Compound  Space group  Theory  Remark  Result
D022 vanadium trialuminide  -  PBE0  -  V spin moment 0.00 μ_B
inverse spinel NiFe2O4  Imma  HSE06+D3  D3 may have made this false  top Γ-point phonon frequency ν_max with the long-range dipole-dipole (LO-TO) correction 732 cm-1